Computed values

Q: What does PBE give for the (11-20) face of Ti₂NO (R-3m, rhombohedral) (9.0 Å film)?
A: The workfunction is 2.96 eV.